{"compound": "EuMg2", "space_group": "P6_3/mmc, no. 194", "method": "r2SCAN", "interband ε2 (0.5 eV)": 105, "interband ε2 (0.75 eV)": 63, "interband ε2 (1 eV)": 43, "interband ε2 (1.25 eV)": 29, "interband ε2 (1.5 eV)": 18, "interband ε2 (2 eV)": 8.9}
{"compound": "Sr2PdAl4Si3", "space_group": "P-4m2, no. 115", "method": "r2SCAN", "interband ε2 (3 eV)": 16, "interband ε2 (5 eV)": 7.8}
{"compound": "Sr2Zn3In", "space_group": "Cm", "method": "r2SCAN", "interband ε2 (0.5 eV)": 67, "interband ε2 (0.75 eV)": 48, "interband ε2 (1 eV)": 38, "interband ε2 (1.25 eV)": 24, "interband ε2 (1.5 eV)": 24, "interband ε2 (2 eV)": 19}
{"compound": "BaPd3Au2", "space_group": "P6/mmm, no. 191", "method": "r2SCAN", "interband ε2 (3 eV)": 11, "interband ε2 (5 eV)": 5.3}
{"compound": "NaAg2F4", "space_group": "I4_1/amd, no. 141", "method": "r2SCAN", "interband ε2 (0.5 eV)": 2.5, "interband ε2 (0.75 eV)": 0.23, "interband ε2 (1 eV)": 0.18, "interband ε2 (1.25 eV)": 0.18, "interband ε2 (1.5 eV)": 0.12, "interband ε2 (2 eV)": 0.25}
{"compound": "La4GeSb2Te", "space_group": "P2/m, no. 10", "method": "r2SCAN+rVV10", "interband ε2 (3 eV)": 10, "interband ε2 (5 eV)": 10}
{"compound": "ScZn11Ga", "space_group": "C2/m, no. 12", "method": "r2SCAN", "interband ε2 (0.5 eV)": 60, "interband ε2 (0.75 eV)": 42, "interband ε2 (1 eV)": 43, "interband ε2 (1.25 eV)": 40, "interband ε2 (1.5 eV)": 42, "interband ε2 (2 eV)": 46}
{"compound": "Fe2Pt3Zn", "space_group": "P4/mmm, no. 123", "method": "r2SCAN", "interband ε2 (0.5 eV)": 20, "interband ε2 (0.75 eV)": 17, "interband ε2 (1 eV)": 25, "interband ε2 (1.25 eV)": 23, "interband ε2 (1.5 eV)": 22, "interband ε2 (2 eV)": 25}
{"compound": "LaAuGa", "space_group": "P-6m2, no. 187", "method": "r2SCAN", "interband ε2 (0.5 eV)": 42, "interband ε2 (0.75 eV)": 51, "interband ε2 (1 eV)": 39, "interband ε2 (1.25 eV)": 23, "interband ε2 (1.5 eV)": 23, "interband ε2 (2 eV)": 16}
{"compound": "NdPd2Si2", "space_group": "I4/mmm, no. 139", "method": "r2SCAN", "interband ε2 (0.5 eV)": 37, "interband ε2 (0.75 eV)": 39, "interband ε2 (1 eV)": 27, "interband ε2 (1.25 eV)": 19, "interband ε2 (1.5 eV)": 13, "interband ε2 (2 eV)": 8.9}
{"compound": "Pd5BiTe", "space_group": "P4/mmm, no. 123", "method": "r2SCAN", "interband ε2 (3 eV)": 11, "interband ε2 (5 eV)": 5.8}
{"compound": "Y6Zn5Sn", "space_group": "Immm", "method": "r2SCAN", "interband ε2 (3 eV)": 14, "interband ε2 (5 eV)": 5.1}
{"compound": "Hf4VBi2", "space_group": "I4/mcm, no. 140", "method": "r2SCAN", "interband ε2 (3 eV)": 17, "interband ε2 (5 eV)": 12}
{"compound": "Ni6ZnIn", "space_group": "P4/mmm, no. 123", "method": "r2SCAN", "interband ε2 (0.5 eV)": 46, "interband ε2 (0.75 eV)": 82, "interband ε2 (1 eV)": 58, "interband ε2 (1.25 eV)": 40, "interband ε2 (1.5 eV)": 29, "interband ε2 (2 eV)": 20}
{"compound": "WPt3", "space_group": "I4/mmm, no. 139", "method": "r2SCAN", "interband ε2 (3 eV)": 32, "interband ε2 (5 eV)": 7.9}
{"compound": "Ti6NiRh", "space_group": "I4/mmm, no. 139", "method": "r2SCAN", "interband ε2 (3 eV)": 18, "interband ε2 (5 eV)": 7.6}
{"compound": "Ca3Pt2Bi3", "space_group": "Cmcm, no. 63", "method": "r2SCAN+rVV10", "interband ε2 (3 eV)": 12, "interband ε2 (5 eV)": 8.1}
{"compound": "ScMnPt2", "space_group": "I4/mmm, no. 139", "method": "r2SCAN", "interband ε2 (3 eV)": 13, "interband ε2 (5 eV)": 11}
{"compound": "HfTi2Nb", "space_group": "P4/mmm, no. 123", "method": "r2SCAN", "interband ε2 (0.5 eV)": 59, "interband ε2 (0.75 eV)": 56, "interband ε2 (1 eV)": 51, "interband ε2 (1.25 eV)": 40, "interband ε2 (1.5 eV)": 25, "interband ε2 (2 eV)": 15}
{"compound": "ZrVIr", "space_group": "Imma", "method": "r2SCAN", "interband ε2 (3 eV)": 20, "interband ε2 (5 eV)": 13}
{"compound": "Ba2PtGa", "space_group": "R3m, no. 160", "method": "r2SCAN+rVV10", "interband ε2 (0.5 eV)": 40, "interband ε2 (0.75 eV)": 21, "interband ε2 (1 eV)": 27, "interband ε2 (1.25 eV)": 26, "interband ε2 (1.5 eV)": 19, "interband ε2 (2 eV)": 9.1}
{"compound": "Zr4ZnGa3", "space_group": "Pmm2, no. 25", "method": "r2SCAN", "interband ε2 (0.5 eV)": 37, "interband ε2 (0.75 eV)": 31, "interband ε2 (1 eV)": 26, "interband ε2 (1.25 eV)": 21, "interband ε2 (1.5 eV)": 18, "interband ε2 (2 eV)": 10}
{"compound": "V3Fe", "space_group": "Pm-3n, no. 223", "method": "r2SCAN", "interband ε2 (0.5 eV)": 104, "interband ε2 (0.75 eV)": 92, "interband ε2 (1 eV)": 74, "interband ε2 (1.25 eV)": 66, "interband ε2 (1.5 eV)": 55, "interband ε2 (2 eV)": 34}
{"compound": "SrPtZn6", "space_group": "P4/mmm, no. 123", "method": "r2SCAN", "interband ε2 (3 eV)": 7.7, "interband ε2 (5 eV)": 4.0}